Calculated properties

[DFT-r2SCAN] ThOSe (thorium oxyselenide) (space group P4/nmm): electrons' distance to the next band at their edge = 1.15 eV, holes' least distance to the next band, among the states near their edge = 0.00 eV, hole mass in the lightest direction = 0.40 mₑ, hole mass in the heaviest direction = 0.86 mₑ, distance from the holes' edge to the other spin's = 0.00 eV, holes' distance to the next band at their edge = 0.00 eV
[r²SCAN, against HSE06's band edges] Mg₂Ti₃O₈ (space group P6₃mc), Se interstitial: defect's donor level, below the conduction-band bottom = 1.33 eV, defect's acceptor level, above the valence-band top = 3.64 eV, defect's deepest level, from the nearer band edge = 1.52 eV
[DFT-r2SCAN] AuIn3 (space group P42/n): net moment = 0.00 μB per atom
[DFT-r2SCAN] chalcopyrite GaAlAs2 (space group I-42d), (211) surface: surface energy = 0.93 J/m²
[r²SCAN+rVV10] CrP2O7 (space group P21), (001) surface: ionization potential = 8.92 eV
[DFT-r2SCAN] Lu₄Ti₃O₁₂ (space group P1̄): density = 7.74 g/cm³, energy above competing phases = 16 meV/atom, cohesive energy = 7.08 eV/atom
[DFT-r2SCAN] NbPt8 (space group I4/mmm): shear modulus = 88 GPa, Young's modulus = 239 GPa
[DFT-HSE06] TlAgGa₂Al₈S₁₆ (space group I4̄m2): volume = 23.6 Å³ per atom
[a search for hops corrected in HSE06 (with a learned potential, which alone relaxed some or all structures)] ZnMnTi₂O₆ (space group R3), ion: Cu, by: interstitial, directions: 1: migration barrier for interstitial Cu along the easiest path, by HSE06 = 0.281 eV
[DFT-r2SCAN] Mg8CoAl15O32 (space group R-3m): net moment = 0.00 μB per atom
[r²SCAN+rVV10] La₃Cu₂In₃ (space group Cmcm): bulk modulus = 58 GPa
[r²SCAN+U+rVV10] inverse spinel NFO (space group P4₁22): net moment = 0.29 μB per atom [measured: NiFe2O4 (inverse spinel, Fd-3m): saturation moment per atom = 0.343 μB (0 K)]